Calculations on non-crystalline Ge<sub>11.5</sub>As<sub>24</sub>Sb<sub>23</sub>Te<sub>11.2</sub>Se<sub>30.3</sub> with a learned potential yield a density ρ of 5.100 g/cm³, a number density of 33.18 atoms/nm³ and an average coordination number of 2.855.
With r2SCAN, we obtain for non-crystalline (SiO<sub>2</sub>)<sub>0.8</sub>(TiO<sub>2</sub>)<sub>0.2</sub> (remark: a learned potential made the glass) a static relative permittivity ε<sub>r</sub> of 5.18.
Calculations on amorphous Co69Zr16Mo9Fe6 with r2SCAN (remark: a learned potential made the glass) yield a density ρ of 8.495 g/cm³, an average coordination number of 12.5, an average bond length of 2.659 Å and an energy of formation of 0.0394 eV/atom.
Calculations on non-crystalline (SiO<sub>2</sub>)<sub>0.729</sub>(Li<sub>2</sub>O)<sub>0.105</sub>(ZrO<sub>2</sub>)<sub>0.166</sub> with r2SCAN (remark: a learned potential made the glass) yield a static relative permittivity ε<sub>r</sub> of 6.48.
Calculations on amorphous Si38H33N29 at 2.060 g/cm³ with r²SCAN with HSE06's shift (remark: a learned potential made the glass; this method failed a lab check: refractive index) yield a refractive index at 633 nm of 2.169.
With r²SCAN with HSE06's shift, we obtain for non-crystalline (ZnO)<sub>0.671</sub>(In<sub>2</sub>O<sub>3</sub>)<sub>0.242</sub>(SnO<sub>2</sub>)<sub>0.087</sub> (remark: a learned potential made the glass) a refractive index at 633 nm of 2.137.
Calculations on amorphous Ta61Bi29Al10 oxide with r²SCAN with HSE06's shift (remark: a learned potential made the glass) yield a calculated Tauc optical gap of 4.28 eV and a refractive index at 633 nm of 2.164.
Calculations on non-crystalline (In<sub>2</sub>O<sub>3</sub>)<sub>0.359</sub>(ZnO)<sub>0.473</sub>(Ga<sub>2</sub>O<sub>3</sub>)<sub>0.168</sub> with r2SCAN (remark: a learned potential made the glass) yield a static relative permittivity ε<sub>r</sub> of 13.6.
With r2SCAN, we obtain for non-crystalline (Al<sub>2</sub>O<sub>3</sub>)<sub>0.192</sub>(SiO<sub>2</sub>)<sub>0.385</sub>(MgO)<sub>0.333</sub>(P<sub>2</sub>O<sub>5</sub>)<sub>0.09</sub> (remark: a learned potential made the glass) a static relative permittivity ε<sub>r</sub> of 6.42.
With HSE06, we obtain for non-crystalline Si<sub>0.8</sub>Ta<sub>0.2</sub>O<sub>1.208</sub>N<sub>0.595</sub> (remark: a learned potential made the glass) a calculated electronic gap counting tail states of 3.30 eV.
With r²SCAN+rVV10, we obtain for non-crystalline Ag<sub>5</sub>Ge<sub>21</sub>Si<sub>37</sub>Se<sub>37</sub> (remark: a learned potential made the glass) a density ρ of 4.187 g/cm³, an elastic modulus of 52.0 GPa, an average coordination number of 3.46, an average bond length of 2.434 Å and an energy of formation of -0.0478 eV/atom.
Calculations on non-crystalline (ZnO)<sub>0.718</sub>(In<sub>2</sub>O<sub>3</sub>)<sub>0.25</sub>(Ga<sub>2</sub>O<sub>3</sub>)<sub>0.032</sub> with r²SCAN+rVV10 (remark: a learned potential made the glass) yield a density ρ of 6.271 g/cm³, an elastic modulus of 109 GPa, a mean number of nearest neighbours around a cation of 4.77, an average bond length of 2.064 Å and an energy of formation of -1.67 eV/atom.
Calculations on amorphous Si56Y44 oxynitride with 7% N with HSE06 (remark: a learned potential made the glass) yield a calculated electronic gap counting tail states of 5.25 eV.
With r²SCAN with HSE06's shift, we obtain for non-crystalline (Ga<sub>2</sub>O<sub>3</sub>)<sub>0.282</sub>(In<sub>2</sub>O<sub>3</sub>)<sub>0.244</sub>(SnO<sub>2</sub>)<sub>0.473</sub> (remark: a learned potential made the glass) a refractive index at 633 nm of 2.033.
With HSE06, we obtain for amorphous Ge18Si9Te59.9Se13.1 (remark: a learned potential made the glass) a calculated E<sub>gap</sub> (excl. tail states) of 1.51 eV.
With r²SCAN+rVV10, we obtain for non-crystalline Si<sub>49</sub>Te<sub>51</sub> (remark: a learned potential made the glass) a density ρ of 4.076 g/cm³, an elastic modulus of 26.8 GPa, an average coordination number of 2.99, an average bond length of 2.484 Å and an energy of formation of 0.0512 eV/atom.